{"compound": "Mg3O7Zn4", "space_group": "R3, no. 146", "system": "neutral magnesium vacancy (V_{Mg}), 28-atom supercell", "method": "GGA-PBEsol", "total magnetization of the cell [μ_B]": 2, "largest local magnetic moment (spin contribution) [μ_B]": 0.245}
{"compound": "Pb3O4 (red lead)", "space_group": "Pbam, no. 55", "system": "manganese substitutional on lead (Mn_{Pb}) (site 2 of 2), 1 out of 12", "method": "TASK", "remark": "doubtful: the moment doesn't fit the electron count, so bands are partly filled on this k-mesh", "total magnetization of the cell [μ_B]": 3.547, "largest local magnetic moment (spin contribution) [μ_B]": 3.747}